Within DFT (PBEsol), LaAu₂AgAl₂(11-20) (space group P-3m1, no. 164) (d_slab = 11.0 Å) is found to have a work function of 4.08 eV.
Within DFT (PBEsol), CoCu₅Al(100) (space group I4mm, no. 107) (d_slab = 3.9 Å) is found to have a work function of 4.37 eV.
Within DFT (LDA), a nanosheet of Ti₂Sn₃SSe₉ (space group Cm, no. 8) (N = 2 layers) is found to have a work function of 6.00 eV.
Within DFT (r2SCAN), the (001) surface of YNiAu (space group P21/c) (13.7 Å film) is found to have a work function of 3.80 eV.
Within DFT (LDA), a nanosheet of FeRhSe₂ (space group P-4m2, no. 115) (N = 3 layers) is found to have a work function of 4.28 eV.
Within DFT (LDA), Mn₂IrAl(110) (space group F-43m, no. 216) (d_slab = 8.3 Å) is found to have a work function of 4.54 eV.
Within DFT (PBEsol), Ag₃Sn(0001) (space group P6₃/mmc, no. 194) (d_slab = 7.1 Å) (remark: doubtful: the k-mesh, or the interpolation on it, may be too coarse) is found to have a work function of 4.55 eV.
ZrCu₂Ga(110) (space group Fm-3m, no. 225) (d_slab = 8.7 Å) was studied in HISS, where its work function equals 4.54 eV.
LiVTiSe₄(010) (space group Cm, no. 8) (d_slab = 8.7 Å) was studied in DFT (LDA), where its work function equals 5.13 eV.
Within DFT (r2SCAN), Au₃Ag₂(110) (space group I4/mmm, no. 139) (d_slab = 8.1 Å) is found to have a work function of 4.65 eV.
Within r2SCAN+SOC, SrSb₂(110) (space group P2₁/m, no. 11) (d_slab = 12.7 Å) is found to have a work function of 4.20 eV.
The (010) surface of TcP3 (space group Pnma) (7.7 Å film) was studied in DFT (LDA), where its work function equals 4.68 eV.